Simulation summary

At the r2SCAN meta-GGA level, V3Sn5Ge [C2, no. 5] shows a magnetic moment per atom of 0.3 μB/atom. According to DFT (PBEsol), Hg substituting for Ga in LaAuGa2Al4 [P4/mmm] (1 in 8) has a DOS within ~0.4 eV of EF of 0.256 states/eV per atom. According to HSE06 hybrid DFT, the (001) surface of K2TlVSe4 [I-42m, no. 121] (19.1 Å film) has a VBM depth below vacuum of 5.9 eV. At the r2SCAN meta-GGA level, Sr2Pd2Zn3 [C2/m, no. 12] shows an a-axis lattice constant of 10.99 Å, a cell parameter along the b axis of 4.121 Å and a c of 7.553 Å. According to MACE-MPA-0+D3(BJ) (machine-learned potential), neutral hydrogen at an interstitial site in SrY2Te4 [P2/m, no. 10] (28-atom cell, from the pure elements) has a defect formation enthalpy ΔHf of 0.6 eV. According to r2SCAN meta-GGA, the (001) surface of LaRhGe2 [Cmcm] (8.7 Å film) has a calculated VBM–CBM gap of 0.0 eV. According to r2SCAN meta-GGA, the (010) surface of PtSn2 [P2_1/c, no. 14] (9.9 Å film) has a work function of 4.3 eV. According to rVV10, tellurium on the selenium site (site 3 of 4) in GeSb4Se7 [P-3m1, no. 164] (1 in 28) has a ΔE_sub of 0.2 eV. At the HSE06 hybrid DFT level, Li10CuAgO8 [C2/m] shows a ΔHf of -1.6 eV/atom. According to mBEEF, the (11-20) surface of YAgSe2 [P-3m1, no. 164] (12.1 Å film) has a VBM depth below vacuum of 5.7 eV. At the SevenNet-0 (machine-learned potential) level, the (100) surface of SrLa7 [Immm, no. 71] (9.2 Å film) shows a surface energy γ of 0.3 J m⁻². At the r2SCAN meta-GGA level, the (100) surface of KHBr2 [I4/mcm] (7.3 Å film) shows an electron affinity (EA) of 1.7 eV. According to r2SCAN meta-GGA, the (100) surface of Zr2Co2Al [P4/mbm, no. 127] (3.4 Å film) has a DOS within ~0.2 eV of EF of 0.618 states/eV per atom. At the HSE06 hybrid DFT level, Ir5RhAl6 [Cmmm] shows a DOS within ~0.4 eV of EF of 0.185 states/eV per atom. According to DFT-LDA, the (11-20) surface of Ag3Cu2Al3 [R3m, no. 160] (4.2 Å film) has a work function of 4.6 eV. According to MS2, Sn3TeO4Br2 [Amm2, no. 38] (remark: doubtful: it includes the strain energy of another functional's geometry) has a ΔHf of -1.2 eV/atom. At the HSE06 hybrid DFT level, the (111) surface of L12 MnPd3 (6.7 Å film) (remark: doubtful: it includes the strain energy of another functional's geometry) shows a surface energy γ of 1.3 J m⁻². At the BLYP level, the (110) surface of MgHf2S4 [C2/m] (10.2 Å film) shows a work function of 3.9 eV. According to HSE06 hybrid DFT, the (001) surface of CrPd2Au6 [C2/m, no. 12] (12.1 Å film) (remark: not the ground state; doubtful: it includes the strain energy of another functional's geometry) has a surface energy γ of 1.1 J m⁻². At the HSE06 hybrid DFT level, the (100) surface of Cs2ZnSnTe4 [I-42m] (4.5 Å film) shows a mean nearest-neighbor separation of 2.980 Å, a vertical distance between the film's topmost and bottommost nuclei of 2.765 Å and a shortest interatomic distance d_min of 2.737 Å. According to PBEsol+DMFT, the (10-10) surface of ZrCoC [P-62m] (5.1 Å film) has a largest screened d-shell local moment in the paramagnetic phase of 0.577 μ_B, a maximum equal-time d-shell moment of 1.550 μ_B and a mass enhancement factor of 1.627. At the r2SCAN meta-GGA level, hydrogen on the oxygen site in infinite-layer SrCuO2 (1 in 16) shows a DOS within ~0.4 eV of EF of 0.173 states/eV per atom. According to vdW-DF-cx, a 2D form of ordered BiSbS1.5Te1.5 [P2/m, no. 10] (1 layer) has a VBM depth below vacuum of 5.2 eV. According to DFT (PBEsol), the (101) surface of Hf5MoRu4 [P4/mmm, no. 123] (12.6 Å film) has a work function of 3.8 eV.